Simulation summary

Q: What does r2SCAN+rVV10 give for a freestanding β-phase ZrNCl monolayer with one N atom replaced by Zr (remark: depends on the cell's size; the same atoms are lower as another defect; not checked against measurements)?
A: The formation energy when neutral (from hcp Zr and N2 gas) is 8.11 eV.

Task: estimate the HSE06 ΔSCF on r2SCAN geometries result for interstitial Zn in diamond cubic Si (space group No. 227) (charge +2, atom: Si with 4 Si at 2.36 to 2.42 Å and 1 Zn at 2.46 Å, 2.5 Å from the defect) (remark: such values missed their lab check; one k-point can split like atoms by about 0.3 eV; the frozen core may make Si's shifts 10 to 20% too large).
Answer: Si 2p core-electron binding energy shift (ΔCEBE) relative to the pristine lattice 1.00 eV

Task: estimate the r2SCAN on r2SCAN+rVV10 geometries result for a C atom (bonded to 3 H and C; one of 3 alike) of intact adsorbed tBuCOOH on 0.25 ML O(hcp)/Ru(0001)-(2×2) (0.99 nm⁻² coverage) (remark: the hole is probably overscreened in this small cell; a charge-transfer final state, so the main line may lie higher).
Answer: QTAIM charge of C in the presence of the core hole, including the hole's charge -1.13 e and Bader electrons gained by the adsorbate upon core-hole creation (overestimates the charge transfer) 0.46

Q: What does r2SCAN-D4//ωB97X-D3(BJ) give for the reaction RuCl4(g) + e⁻ → RuCl3(g) + Cl⁻(g) (remark: not checked against measurements; a ground state's spin is unsure)?
A: The thermochemical threshold at 0 K is -0.96 eV.

Q: What does scalar-relativistic LDA give for the K + Kr system (two neutral atoms in free space) (lowest state found, E(AB) − E(A) − E(B)) (remark: not checked against measurements)?
A: The interatomic potential energy U(r) at r = 3.25 Å is -0.009 eV and the interatomic potential energy U(r) at r = 3.5 Å is -0.033 eV.

Task: estimate the RPBE//rev-vdW-DF2 result for CH$_3$N(CH$_3$)CHCH(CH$_3$)O(ads) → CH$_3$N(CH$_2$)CHCH(CH$_3$)O(ads) + H(ads) on Si-terminated NiSi$_2$(111) (remark: no saddle was found on the path).
Answer: maximum energy along the proposed reaction path, relative to the adsorbed reactant 0.89 eV

Q: What does r2SCAN on r2SCAN+rVV10 geometries give for a surface Ga atom (bonded to 3 O, and to N of the adsorbate; 1.9 Å below the adsorbate-free surface's top heavy atom) beside intact adsorbed Ta(NMe2)5 on bare amorphous InGaZnO4 (coverage 0.86 per nm²) (remark: one small patch, and a learned potential made the glass; partly dissociated, with a bond stretched by over 18%; at best metastable, as a reacted form is lower; a bond of the surface opens)?
A: The ground-state Bader charge of Ga is 1.79 e and the QTAIM charge of Ga in the presence of the core hole, including the hole's charge is 2.15 e.

Q: What does optB88-vdW//r2SCAN+rVV10 give for the reaction [C2H5O]* + HfCl4 → Cl* + [C2H5O]HfCl3 at a full inhibitor layer of ethanol (bound by EtOH → C2H5O* + ½ H2; 5.4 per nm²), less one molecule per cell, on clean (0001) surface of cobalt (1.47 nm² surface unit cell) (remark: not checked against measurements; other bonds change too; the reference layer relaxed to a lower form)?
A: The E(adsorbed products) − E(separated reactants) is -1.75 eV and the reaction energy to the fully separated products, referenced to the separated reactants is -0.80 eV.

Task: estimate the optB88-vdW on rev-vdW-DF2 geometries result for an ordered monolayer of the phosphonic acid C10H6F17O3P (R-PO(OH)2 → RPO3* + H2, R = 1H,1H,2H,2H-perfluorodecyl) on clean TiN(100) (Γ = 3.2 molecules nm⁻², 2/cell) (remark: not checked against measurements).
Answer: reaction energy per molecule relative to the uncoated surface and gas-phase molecules (negative = favorable) -4.44 eV

Task: estimate the HSE06 on r2SCAN+rVV10 geometries result for a freestanding rutile-type SnO$_2$ (P42/mnm) nanosheet with (001) faces and a thickness of 7 cation layers (unpassivated) (remark: not checked against measurements).
Answer: γ$_{surf}$ (mean of both faces) 2.1 J m⁻², energy relative to bulk rutile (P42/mnm) 829.2 meV per cation and size of the vacuum-level shift from one face to the other 0.01 eV

Task: estimate the r2SCAN + T-matrix and Boltzmann transport result for Al-site vanadium in wurtzite AlN (space group No. 186) (neutral charge state, spin moment 2 μ$_B$, defect density 1×10²⁰ cm⁻³, orientationally averaged) (remark: this method missed its lab check; leaves out scattering by the defect's spin or reorientation).
Answer: κ$_{ph}$ at 300 K for a 20 nm phonon-boundary scattering length 31.0 W m⁻¹ K⁻¹, κ$_{ph}$ at 300 K for a 100 nm phonon-boundary scattering length 68.1 W m⁻¹ K⁻¹ and κ$_{ph}$ at 300 K for a 1000 nm phonon-boundary scattering length 119 W m⁻¹ K⁻¹

Task: estimate the ωB97M-V//r2SCAN+rVV10 result for the reaction N-SiH3* + NH3 + NH3 → N-SiH2(NH2)* + H2 + NH3 (co-reactant's ligand exchange; following N-H* + SiH3(NiPr2) → N-SiH3* + HNiPr2; the grafted Si is bonded to one NH of the surface) on β-Si$_3$N$_4$ (0001) surface with NH$_2$ and NH densities of 6.0 and 6.0 nm⁻², respectively (surface cell area 1.50 nm²) (remark: r2SCAN+rVV10 missed its lab check on barriers).
Answer: activation energy with respect to the adsorbed reactant 1.33 eV, saddle-point energy relative to the separated reactants 0.66 eV and activation energy of the reverse reaction starting from the adsorbed products 1.55 eV

Q: What does B2GP-PLYP-D3(BJ)//ωB97X-D3(BJ) give for the gas-phase ion-pair process e⁻ + TiCl$_3$(NCO) → TiCl$_3$⁺ + NCO⁻ + e⁻ (remark: not checked against measurements)?
A: The thermochemical threshold at 0 K is 9.47 eV.

Q: What does rev-vdW-DF2 on r2SCAN+rVV10 geometries give for the reaction Si-O + HF → Si-F + H-O of one molecule with one Si-O bond in amorphous SiOCN with 11% H (modelled as Si40O40N18C10H14) (at one 1.62 Å bond picked as typical, with the attacked Si bonded to 3 O and 1 N, and the leaving O to 2 Si at an angle of 120° to the bond) (remark: not checked against measurements; the glass is a bond-switching model)?
A: The pre-reactive complex energy relative to the separated reactants (free molecule and empty glass) is -0.44 eV.

Task: estimate the transition-state theory on ωB97M-V//PBE0-D3(BJ) with Lindemann falloff result for the gas-phase reaction Al(dmap)I2 → Al(CH3N(CH2)CH2CH(CH3)O)I + HI (dmap: 1-dimethylamino-2-propoxide) (remark: this method missed its lab check on main-group rates; the saddle lies below the separated products; a bond opens before this saddle, over an unknown barrier).
Answer: log k upper limit (base 10, k in s⁻¹) at 300 °C and 100 Pa N$_2$ -12.3

Q: What does GGA-PBEsol give for the band of the O-H stretch of hydrogen-bonded OH bonded to Si (the lower in wavenumber of 2 such; one mode per cell) at the reacting site after the step O-H* + O-Hf(C5H5)(NMe2)2* → (O)2Hf(C5H5)(NMe2)* + HNMe2 (earlier: HfCp(NMe2)3 binds at O-H and loses NMe2 as HNMe2) on amorphous SiO$_2$ surface with 4.1 OH groups per nm² (1.5 nm² supercell) (remark: such values missed their lab check in r2SCAN+rVV10; one small patch, and a learned potential made the glass; the product may have lower forms)?
A: The ω$_{harm}$ is 2913 1/cm.

Task: estimate the DFT-LDA result for Y-doped polar orthorhombic Hf$_{0.5}$Zr$_{0.5}$O$_2$ (Pca2₁) with Y on 6.25% of cation sites and charge-compensating vacancies on 1.56% of O sites (coherent with the (001) plane of the polar phase at 0% biaxial strain, in its own most stable orientation, one SQS supercell (Hf$_{15}$Zr$_{15}$Y$_2$O$_{63}$)) (remark: not checked against measurements).
Answer: shortest pseudocubic lattice parameter 5.012 angstrom, second-longest pseudocubic lattice parameter 5.042 angstrom and largest pseudocubic lattice parameter 5.207 angstrom

Task: estimate the DD-r2SCAN result for Al on C's site in C (space group Fd-3m) (in its lowest form at each charge).
Answer: charge-state +1 relaxation volume, Fermi level pinned to the valence band edge 10.1 Å3, trace of the relaxation volume tensor for q = +1, E$_F$ at the CBM 11.0 Å3, strain derivative of the defect formation energy, dE_f/dε, for biaxial tension in the (001) plane, q = +1, E$_F$ at the VBM -529 meV/%, rate of change of the formation energy with uniaxial-stress tensile strain along [110], q = +1, Fermi energy at the valence band edge, lowest value over orientations -291 meV/% and max ∂E$_{form}$/∂ε for [110] uniaxial stress, tension positive, maximum taken over orientations, charge state q = +1, ε$_F$ = VBM -232 meV/%

Q: What does r2SCAN-D4//ωB97X-D3(BJ) give for gaseous IrHF2⁺ (quartet, cation of: difluorohydridoiridium) (remark: the doublet is spin-contaminated, so the true gap may differ much)?
A: The relative electronic energy of the doublet state (quartet = 0) is 0.27 eV.

Task: estimate the B2GP-PLYP-D3(BJ)//ωB97X-D3(BJ) result for gaseous Hf(OEt)3 (name: triethoxohafnium) (remark: not checked against measurements).
Answer: IP_vert 6.05 eV, adiabatic ionisation energy 5.75 eV, E(neutral) − E(anion) with both at the neutral equilibrium geometry 0.32 eV, AEA 0.35 eV and vertical electron detachment energy of the anion 0.41 eV

Task: estimate the CCSD(T)//PBE0-D3(BJ) result for the gas-phase reaction Si(CH3)3(OC(CF3)(CHC(CF3)(O))) → Si(CH3)(OC(CF3)(CHC(CF3)(O))) + C2H6 (remark: not checked against measurements; a ground state's spin is unsure).
Answer: heat of reaction, ΔH, at 298 K 181.6 kJ mol⁻¹

Task: estimate the r2SCAN+rVV10 on rev-vdW-DF2 geometries result for an ordered monolayer of the thiol C6HF5S (R-SH → RS* + ½ H2, R = pentafluorophenyl) on bare Cu(111) (remark: this kind of calculation missed its lab check; without the metal adatoms that real thiolates bind).
Answer: packing density with the lowest energy per molecule among 2.6, 3.04 and 3.64 3.04 molecules/nm²

Task: estimate the r2SCAN on PBEsol geometries result for randomly distributed substitutional Al on Ru sites in tetragonal Ru$_2$Al$_3$ (space group No. 139) (30% of Ru sites, equivalent to 12.0 per 100 total lattice sites).
Answer: rough proportion of the projected density of states (PDOS) at the Fermi energy due to aluminum 18 % and rough proportion of the projected density of states (PDOS) at the Fermi energy due to ruthenium 82 %

Task: estimate the r2SCAN+rVV10 result for adsorbed HCl on the Si$_{0.5}$Ge$_{0.5}$(100)-2×1 surface with singly H-terminated dimers (one H per dimer atom) (molecular adsorption, coverage 0.82 nm⁻²) (remark: one random arrangement of the alloy).
Answer: net Bader charge of the adsorbate -0.03 e and ΔE$_{vac}$ on adsorption 0.10 eV

Task: estimate the PBEsol on HSE06 geometries result for interstitial F next to O-site N in bixbyite In$_2$O$_3$ (charge -1, spin 1/2, about C1 symmetry, nucleus: In with 1 N at 2.13 Å and 5 O at 2.18 to 2.23 Å, 2.13 Å from the atom with the most spin) (remark: a lower, rearranged state exists; the isotropic part lacks core polarization).
Answer: A$_{iso}$(¹¹⁵In) -203 MHz and axial component of the ¹¹⁵In hyperfine tensor, (A∥ − a$_{iso}$)/2 -0.72 MHz

Q: What does PBE0-D3(BJ)/SMD//B3LYP-D4 with no outer waters and a literature proton hydration energy give for the aqueous equilibrium C2H6O7P2²⁻ ⇌ C2H5O7P2³⁻ + H⁺ (ligand, in any protonation state: 1-hydroxyethane-1,1-diphosphonate) (remark: the same calculation in ωB97M-V/SMD missed its lab check; the method's mean absolute error on like measurements is 3.8 log units)?
A: The acid dissociation exponent at 25 °C is 11.0.

Q: What does rev-vdW-DF2 give for I in place of one Al atom 4.3 Å below the Al/Rh-terminated RhAl(110) surface (remark: this method missed its lab check on pure metals)?
A: The E$_f$(I_Al) vs. HI(g) − 0.5 H$_2$(g) and solid Al is 6.00 eV.

Q: What does HSE06 on r2SCAN geometries give for Cu migration by the interstitial mechanism in Ti2AlC (space group P63/mmc) (remark: not checked against measurements; a hybrid on so coarse a k-mesh is unreliable in a metal)?
A: The migration barrier within the (001) plane is 0.64 eV.

Q: What does r2SCAN on r2SCAN+rVV10 geometries give for a surface O atom (bonded to 2 Hf, and to Zn of the adsorbate; 0.7 Å below the adsorbate-free surface's top heavy atom) beside the adsorbed product of the step O-H* + ZnEt2 → O-ZnEt* + C2H6 on hydroxylated m-HfO$_2$($\bar{1}$11) with terminal and bridging OH coverages of 2.3 and 2.3 nm⁻² (0.76 nm⁻² coverage) (remark: the product may have lower forms)?
A: The ground-state Bader charge of O is -1.28 e and the QTAIM charge of O in the presence of the core hole, including the hole's charge is -0.78 e.

Q: What does r2SCAN on r2SCAN+rVV10 geometries give for a P atom (bonded to 3 H) of gaseous phosphine (PH3) (isolated molecule)?
A: The ground-state Bader charge of P is 1.40 e and the QTAIM charge of P in the presence of the core hole, including the hole's charge is 0.41 e.

Q: What does scalar-relativistic r2SCAN give for the Ti + Cd system (two neutral atoms in free space) (spin-polarized (unrestricted), lowest state found)?
A: The net number of unpaired electrons at 2.2 Å is 4, the net number of unpaired electrons at 2.4 Å is 4 and the net number of unpaired electrons at 2.6 Å is 4.

Q: What does ωB97M-V//ωB97X-D3(BJ) give for electron-attachment-induced dissociation of gaseous ZrI into Zr⁻ and a neutral iodine atom (remark: not checked against measurements; includes a large, rough spin-orbit shift; a ground state's spin is unsure; an atom's spin-orbit lowering may be too small)?
A: The thermochemical threshold at 0 K is 2.82 eV.